Computed values

BiAu3Te4 [I4/mmm, No. 139] (using the In3BiTe4 cell parameters) was studied in HSE06 (remark: doubtful), where its density of states within about 0.2 eV of the Fermi level equals 0.562 states/eV per atom. Within WC, AlNiTcTi [F-43m, No. 216] is found to have a formation energy of -0.54 eV/atom. Within r2SCAN+D3(BJ), ordered Sb2SSe1.5Te0.5 [Pm, No. 6] is found to have a formation energy of -0.22 eV/atom. Within r2SCAN+rVV10, SrPbPBr [R3m, No. 160] (+1% uniaxial strain parallel to [1-100]) is found to have a mean transverse strain of -0.310 %.